Calculated properties

formula  symmetry  system  theory  remark  result
SiHCl₃ + bare wurtzite ZnO(10-10) system  -  coverage 0.75 per nm², reacted: split into SiHCl2 (on O and Zn) and Cl (on Zn), 1 Si-Cl bond opened  r²SCAN+rVV10  not checked against measurements; other products may be lower  reaction energy for chemisorption from the gas, with reaction at the surface (negative = exothermic) -2.80 eV
cubic yttrium oxide  Ia-3, #206  Zn incorporated on the Y sublattice, charge +1, spin 1, on the Y site with 6 O at a mean 2.28 Å, about C2 symmetry, nucleus: O with 3 Y at 2.26 to 2.36 Å, with the most spin, mean of 2 alike  PBEsol on HSE06 geometries  a lower, rearranged state exists  isotropic ¹⁷O HFCC -10.5 MHz; anisotropic part b of the ¹⁷O hyperfine interaction (A∥ = a_iso + 2b) -42.5 MHz; oxygen-17 quadrupole coupling constant (QCC) -9.94 MHz; integrated spin magnetization in the atom's Voronoi volume 0.585 electrons
barium fluoride  Fm-3m, #225  C1 fluorite lattice, fully relaxed shear along [11-2] on the (111) plane  RPBE  not checked against measurements; in r2SCAN an instability sets in before the peak  engineering shear strain at peak shear stress 26.7 %
diamond-cubic germanium  -  substitutional S dopant adjacent to a substitutional B dopant, lowest formation energy configuration for each q  HSE06  -  defect relaxation volume for q = 0 -19.2 Å^3; minimum dE_f/dε over defect orientations for biaxial tensile strain in the (001) plane, charge state 0 83 meV/%; upper bound over defect orientations of the formation energy change per unit tensile biaxial strain in the (001) plane, defect charge 0 128 meV/%; dE_f/dε for uniaxial stress ∥ [110] (ε > 0 in tension, q = 0, min. over orientations) -5 meV/%; dE_f/dε for uniaxial stress ∥ [110] (ε > 0 in tension, q = 0, max. over orientations) 88 meV/%
4H-SiC  P63mc  B on C's site next to Mg on Si's site, on the quasi-cubic site of C and the quasi-cubic site of Si, net spin 1 μB at charge -2 and 0 μB at charge -3  r²SCAN  the pair isn't bound at some charges; one charge would lose its carrier to a band; such values missed their lab check  luminescence band width at 0 K for capture of a hole by the defect with charge -3 0.39 eV
bare Ni(111)  -  O atom (in C6H5CoO; bonded to C, and to Ni of the surface) of the adsorbed product of the step CoCp(CO)2 → Co(C5H5)(CO)* + CO*, coverage 1.20 per nm²  r²SCAN on r²SCAN+rVV10 geometries  the product may have lower forms  ground-state Bader charge of O -1.14 e; q_Bader(O) with the core hole (hole charge included) -0.76 e; gain in QTAIM electron population of the adsorbate due to the core hole (exaggerates the charge transfer) 0.86
wurtzite Al₀.₆₇Sc₀.₃₃N with 8.33% Ca and 8.33% Ti on the cation sublattice  -  zero pressure, one Al₂₄Sc₁₆Ti₄Ca₄N₄₈ SQS  LDA  the same calculation in r2SCAN+rVV10 missed its lab check  high-frequency relative permittivity ε∞ perpendicular to c 5.97; εzz^∞ (z ∥ c) 6.37
metal-ferroelectric-metal stack of (001)-oriented P4mm BaTiO₃ and Pt(001) electrodes at zero bias  -  17 cation planes thick, ending in TiO2, fcc Pt strained to fit the film, abrupt single-domain model, with Al in place of all the outermost cations at its top interface, polarized toward the top interface, reached by spontaneous reversal from the opposite polarity  RPBE on r²SCAN+rVV10 geometries  the same calculation in HSE06 missed its lab check; carriers spilled into the film in r2SCAN+rVV10, so barriers and fields reflect a pinned band edge, not the interface  φBn at the interface where P points from the electrode into the film 0.26 eV; Schottky barrier for electrons ΦBn (P toward the contact) -0.20 eV; hole barrier height for polarization directed away from the interface 1.64 eV; hole Schottky barrier height with polarization pointing toward the interface 2.10 eV
[CeF₅(OH)]²⁻(aq)  -  geometry: octahedral, multiplicity: 1  B3LYP-D4/C-PCM with no outer waters  -  highest harmonic vibrational frequency 3792 cm-1
stibnite antimony trisulfide  Pnma, #62  interstitial Ti  HSE06  this charge state isn't settled  nearest-neighbor Ti-S distance (charge state +4) 2.27 Å; nearest-neighbor Ti-S distance (charge state +3) 2.33 Å; nearest-neighbor Ti-S distance (charge state -3) 2.27 Å
In-Ga-Zn oxide (amorphous, 1:1:2 metal atomic ratio)  -  O atom (neighbours Ga at 1.86 Å (which has 4 O), Zn at 1.97 Å (4 O), In at 2.15 Å (5 O), Zn at 2.31 Å (5 O)), no defects, quench #5, broadening = 1 eV, energy calibrated to expt. ZnO peak  LAK with a full core hole on r²SCAN geometries  such values missed their lab check; a learned potential made the glass  O K-edge absorption threshold (taken at a cross-section of 0.25 Mb) 532.16 eV; E_centroid (O K-edge XAS, 528–548 eV) 538.54 eV; position of the 1st of 2 absorption peaks at the O K edge 534.2 eV; absorption peak position E_peak at the O K edge (peak 2 of 2) 537.1 eV
wurtzite aluminum nitride  P6₃mc, #186  S incorporated on the N sublattice adjacent to C incorporated on the N sublattice, net charge 0 e  r²SCAN  such values missed their lab check  initial-state N 1s core-level binding-energy shift relative to the perfect crystal (single atom 3.9 Å from the defect center, lower value of the 2 inequivalent sites at that distance) -0.24 eV; initial-state N 1s core-level shift (CLS, binding-energy scale) from pristine bulk for one atom in the shell 3.9 Å from the defect center, higher in value of the shell's 2 site classes 0.05 eV; initial-state N 1s core-level binding energy shift relative to the pristine crystal, averaged over 2 atoms at 4.5 Å from the defect center (lower value of 2 inequivalent site types at that distance) -0.28 eV; N 1s BE(defective) − BE(pristine), initial state only, 2-atom mean for the higher-valued of 2 kinds of site at 4.5 Å from the defect centre 0.07 eV; N 1s initial-state CLS (binding-energy scale, perfect-crystal reference) of one atom at a distance of 6.3 Å from the defect centre 0.38 eV